Calculated properties

At the PBEsol on r2SCAN geometries level, diffusion of interstitial iridium in cubic CoSi2 (space group Fm-3m) (remark: not checked against measurements) shows an Em (3D) of 2.99 eV and a dissolution energy of Ir at the rate-limiting saddle point (reference: bulk iridium) of 2.31 eV.
According to r2SCAN+rVV10, wurtzite AlN with Ca on 16.7% of the cation sites and Zr on 16.7% of the cation sites ((0001) film at -1% biaxial strain, one quasi-random Al32Ca8Zr8N48 cell, lowest unconstrained path found for polarization reversal in 48 formula units) has a transition-state cell volume normalised by the number of cation sites of 24.36 Å³, a (c/a)_TS of 1.605 and a computed Eg (at the transition state) of 2.30 eV.
According to r²SCAN, an O atom (bonded to 2 Ga and 1 Zn; 3.48 Å from the defect) at interstitial H (charge -1; as a hydroxyl; nearest metals Ga at 2.5 Å, Ga at 2.8 Å, Ga at 2.8 Å, Ga at 2.8 Å and Zn at 3.2 Å) in amorphous GaZnO_x (Ga/Zn = 5/1) (remark: not checked against measurements; a learned potential made the glass; metals trap two of the electrons; without the cell's charged background, about 0.2 eV higher per unit of positive charge; with the core hole its sign may differ) has an initial-state ΔBE(O 1s) vs. the O mean in the defect-free film of 0.45 eV and an initial-state contribution to the O 1s binding energy shift, referenced to the same atom with no defect present of 0.28 eV.
At the r2SCAN+rVV10 level, the reaction (O)2ZrCl2* + H2O → (O)2ZrCl(OH)* + HCl (co-reactant's ligand exchange; following O-H* + ZrCl4 → O-ZrCl3* + HCl and then O-H* + O-ZrCl3* → (O)2ZrCl2* + HCl; the grafted Zr is bonded to two O and one OH of the surface) on OH-functionalized amorphous SiO2 (4.1 groups/nm²) (simulation cell of area 1.45 nm²) (remark: one patch of a glass that a learned potential made) shows a product bond length r(Zr–O) for the newly formed bond of 1.94 angstrom and a product bond length r(H–O) for the newly formed bond of 0.97 angstrom.
At the binary-encounter-Bethe (BEB) theory on G0W0 levels//ωB97X-D3(BJ) level, gaseous MoCl5(SMe) (name: pentachloro(methanethiolato)molybdenum) (remark: not checked against measurements; spin-contaminated) shows a 10 eV total electron ionisation (EI) cross-section of 0.0465 Å², a 12 eV total electron ionisation (EI) cross-section of 1.00 Å², a 15 eV total electron ionisation (EI) cross-section of 4.95 Å², a 20 eV total electron ionisation (EI) cross-section of 12.3 Å², a 30 eV total electron ionisation (EI) cross-section of 21.7 Å² and a 50 eV total electron ionisation (EI) cross-section of 28.7 Å².
According to HSE06, a complex of aluminum on the silicon site and boron on the silicon site in sinoite (Si2N2O) (charge -1, spin 1/2, about C1 symmetry, nucleus: O with 1 B at 1.46 Å and 1 Si at 1.61 Å, 2.42 Å from the atom with the most spin) has a PAW-sphere p spin population of the atom of 0.032 electrons.
According to harmonic transition-state theory on RPBE//rev-vdW-DF2, the reaction Al(N(CH3)2)2Cl* → Al(N(CH3)2)Cl* + N(CH3)2* on Al/Cu-terminated θ-CuAl2(101) has a log10(k1/s⁻¹), forward step, T = 200 °C of 8.7, a log10(k1/s⁻¹), forward step, T = 300 °C of 9.7, a log10(k1/s⁻¹), forward step, T = 400 °C of 10.3, a base-10 logarithm of the per-site reverse rate constant in s⁻¹ at 300 °C and unit coverages of 8.4 and a log10 of the reaction probability per gas-surface collision at 300 °C of -2.7.
According to PBEsol, the band of the wag of CH2 bonded to Al and C (mixed with the rock of CH3 bonded to C; 2 modes per cell) at the reacting site after the step O-H* + AlEt3 → O-AlEt2* + C2H6 on hydroxylated monoclinic HfO2(-111), with 2.3 terminal OH and 2.3 bridging OH per nm² (1.3 nm² cell) (remark: such values missed their lab check in r2SCAN+rVV10; the product may have lower forms) has an intensity-weighted mean harmonic frequency of 1165 cm-1.
According to HSE06 on r2SCAN geometries, an O atom (bonded to 2 In and 1 Ga; 2.40 Å from the defect) at interstitial H (charge +1; as a hydroxyl; nearest metals In at 2.5 Å, In at 2.6 Å, Ga at 2.9 Å, In at 3.2 Å and In at 3.5 Å) in low-density amorphous InGaZnO4 (5.53 g/cm³) (remark: such values missed their lab check; a learned potential made the glass) has a nuclear quadrupole coupling constant C_Q of ¹⁷O of 4.64 MHz.
At the r2SCAN+rVV10//rev-vdW-DF2 level, the Cl-loss step SiBr2Cl2* → SiBr2Cl* + Cl* on the ScSi(010) slab (Sc/Si-terminated, bulk cell edges c < a < b) (remark: the same calculation in rev-vdW-DF2 missed its lab check; it probably has a faster way to split; only an estimate, as no saddle converged; a reactant or product has no intact minimum) shows a transition-state energy relative to the gas-phase reactant of -0.45 eV.
At the transition-state theory on PBEsol with r2SCAN+rVV10's prefactor level, an isolated Mg adatom at a close-packed step edge of Al(100) (remark: the same calculation in r2SCAN+rVV10 missed its lab check on barriers) shows an on-terrace surface-diffusion hopping rate per path at 25 °C of 830000 s⁻¹, an on-terrace surface-diffusion hopping rate per path at 100 °C of 2.1e+07 s⁻¹, an on-terrace surface-diffusion hopping rate per path at 250 °C of 8.1e+08 s⁻¹ and an on-terrace surface-diffusion hopping rate per path at 400 °C of 6.2e+09 s⁻¹.
At the RPBE on r2SCAN geometries level, Fe on C's site in TiC (space group Fm-3m) shows a Fe site moment, m(Fe) of 0.81 μ_B.
According to rev-vdW-DF2, the reaction Si3H8* → SiH3SiH2SiH2* + H* on Co/Si-terminated CoSi(100) precovered with 0.6 iPr-dad per nm² (1.56 nm² cell, iPr-dad: 1,4-diisopropyl-1,4-diazabutadiene) (remark: not checked against measurements; an adsorbate has partly split; an adsorbed state may be short-lived; it may split as it lands) has a reaction energy with each species adsorbed separately of -0.52 eV.
At the CCSD(T)//ωB97X-D3(BJ) level, the gas-phase dissociative electron attachment e⁻ + Mo(NMe2)2 → Mo(NMe2)⁻ + NMe2 (remark: not checked against measurements) shows a 0 K thermochemical limit for the reaction of 2.66 eV.
At the r²SCAN level, the 24 In atoms in amorphous InGaO_x (In/Ga = 1/2) (quenched, defect-free, sample ID 4) (remark: not checked against measurements; a learned potential made the glass) shows an average initial-state In 1s binding energy shift of the 10 atoms coordinated by 5 O, relative to the average over all In atoms of 0.05 eV and an average initial-state In 1s binding energy shift of the 13 atoms coordinated by 6 O, relative to the average over all In atoms of -0.07 eV.
At the LAK on r2SCAN geometries level, a Ga atom (neighbours O at 1.81, 1.85 and 1.85 Å; nearest metal In at 2.97 Å; 1.63 Å from the defect) at an O vacancy with one H 2.3 Å away (charge 0; as H on metal; the missing O was bonded to 2 In and 1 Ga; the metals nearest to the vacant site are Ga at 1.6 Å, In at 1.9 Å, In at 3.3 Å, In at 3.4 Å and Ga at 3.6 Å) in amorphous InGaZnO_x (In/Ga/Zn molar ratio 2/3/1) (remark: a learned potential made the glass; this form is never the stable one in HSE06) shows an atomic s spin population ρs in the PAW sphere of 0.051 electrons, an atomic p spin population (PAW sphere) of 0.076 electrons and a d contribution to the atomic spin moment inside the PAW sphere of 0.016 electrons.
According to transition-state theory on HSE06-D3(BJ)//r2SCAN+rVV10, the reaction CH2* → CH* + H* (decomposition of an adsorbed fragment; the group's H moves to a surface Ge atom that is three or more bonds from its site) bridging neighbouring atoms of two dimers in one row (Ge and Ge) on Ge-terminated Si(001)-2×1, otherwise clean (simulation cell of area 2.36 nm²) (remark: r2SCAN+rVV10 missed its lab check on barriers; a state with two lone dangling bonds may have a lower, spin-polarized form; the surface rearranged as it relaxed) has a log₁₀(k/s⁻¹) for barrier crossing at 400 °C of -5.8, a log₁₀(k/s⁻¹) for barrier crossing at 600 °C of -1.3, a log₁₀(k/s⁻¹) for barrier crossing at 800 °C of 1.4 and a log₁₀(k/s⁻¹) for barrier crossing at 1000 °C of 3.4.
According to HSE06 on r2SCAN geometries, an O atom (neighbours Ga at 1.95 Å (which has 5 O), Ga at 2.11 Å (4 O), In at 2.18 Å (4 O), In at 2.32 Å (6 O); 2.69 Å from the defect) at an O vacancy with one H 3.1 Å away (charge 0; as H on metal; the missing O was bonded to 1 In and 2 Ga; the metals nearest to the vacant site are Ga at 1.9 Å, Ga at 2.2 Å, In at 2.2 Å, Ga at 2.6 Å and Ga at 3.5 Å) in amorphous In-Ga oxide (In:Ga = 1:1) (remark: a learned potential made the glass; it may ionize in a larger cell; this form is never the stable one in HSE06) has an atomic s spin population ρs in the PAW sphere of 0.015 electrons and an atomic p spin population (PAW sphere) of 0.083 electrons.
At the ωB97M-V//ωB97X-D3(BJ) level, the product complex of the gas-phase ligand exchange RhCl(CO)2 + Ga(CH3)3 → Rh(CH3)(CO)2 + Ga(CH3)2Cl (singlet) (remark: not checked against measurements) shows an enthalpy at 298 K with respect to the infinitely separated reactants of -144.2 kJ mol⁻¹.
According to r²SCAN, a Zn atom (bonded to 4 O; 3.49 Å from the defect) at an O vacancy holding one H (charge -1; as H on metal; the missing O was bonded to 1 In, 1 Ga and 2 Zn; nearest metals Ga at 1.8 Å, Zn at 1.8 Å, In at 2.4 Å, Zn at 2.4 Å and Ga at 2.6 Å) in amorphous InGaZnO_x (In/Ga/Zn molar ratio 3/2/1) (remark: such values missed their lab check; a learned potential made the glass; it may ionize in a larger cell; metals trap two of the electrons, and in HSE06 such forms are almost never as stable as charge +1; the sign means little, as η is near 1) has a C_Q(⁶⁷Zn) of -25.5 MHz and an electric field gradient asymmetry parameter of 0.96.
At the binary-encounter-Bethe (BEB) theory on G0W0 levels//ωB97X-D3(BJ) level, gaseous MoO2 (name: molybdenum dioxide) (remark: not checked against measurements) shows a 10 eV total electron ionisation (EI) cross-section of 0.172 Å², a 12 eV total electron ionisation (EI) cross-section of 0.518 Å², a 15 eV total electron ionisation (EI) cross-section of 1.58 Å², a 20 eV total electron ionisation (EI) cross-section of 3.45 Å², a 30 eV total electron ionisation (EI) cross-section of 5.82 Å² and a 50 eV total electron ionisation (EI) cross-section of 7.85 Å².
According to HSE06 on r2SCAN geometries, O on C's site at the Si core of the 90° Shockley partial in SiC (space group F-43m) (Burgers vector 1/6⟨112⟩, line along ⟨110⟩, glide plane (111), core structure: glide set, with the double-period reconstruction, one defect per 12.3 Å of line) (remark: the same calculation in r2SCAN missed its lab check in Si) has an Eb to the dislocation (q = +2, Eb > 0 attractive) of 0.76 eV, an Eb to the dislocation (q = +1, Eb > 0 attractive) of 1.07 eV and an Eb to the dislocation (q = 0, Eb > 0 attractive) of 1.66 eV.
According to HSE06, a complex of substitutional bismuth and substitutional sulfur in alpha-Ge (at the measured lattice, charge 0, spin 1/2, about Cs symmetry, nucleus: Bi with 3 Ge at 2.69 to 2.72 Å, part of the defect, 3.58 Å from the atom with the most spin) (remark: this charge is never the stable one; sensitive to the k-mesh) has a Voronoi spin population of the atom of 0.018 electrons, a s contribution to the site's PAW-sphere spin magnetisation of 0.003 electrons, a PAW-sphere p spin population of the atom of -0.001 electrons and an integrated d spin density inside the atomic PAW sphere of 0.003 electrons.
At the r2SCAN ΔSCF on HSE06 geometries level, a Si atom (bonded to 3 Si at 2.36 to 2.51 Å; 2.1 Å from the defect's centre; 8.9 Å into the Si from the interface) at a Si vacancy (charge 0; 8.6 Å into the Si from the interface) in a stack of SiO2 on Si(110) (remark: atoms' shifts narrowly missed their lab check; one small model of the interface; the frozen core made Si's shifts 12% too large in test molecules) shows a ΔBE(Si 2p) vs. the interior mean of defect-free Si of 0.04 eV.